Calculated properties

According to LAK on r2SCAN geometries, an In atom (neighbours O at 2.07, 2.11, 2.22, 2.22 and 2.29 Å; nearest metal Ga at 2.79 Å; 5.17 Å from the defect) at an O vacancy (charge +1; the missing O was bonded to 1 In, 1 Ga and 1 Zn; nearest metals Ga at 1.6 Å, Zn at 2.4 Å, In at 3.3 Å, Zn at 3.3 Å and Zn at 3.4 Å) in InGaZnO4 (amorphous, low density, 5.24 g/cm³) (remark: not checked against measurements; a learned potential made the glass; the isotropic part lacks core polarization; this form is never the stable one in HSE06) has an isotropic ¹¹⁵In hyperfine coupling of 57.8 MHz, a principal ¹¹⁵In hyperfine value (smallest in size) of 56.9 MHz, a principal ¹¹⁵In hyperfine value (middle in size) of 56.9 MHz and a principal ¹¹⁵In hyperfine value (largest in size) of 59.5 MHz.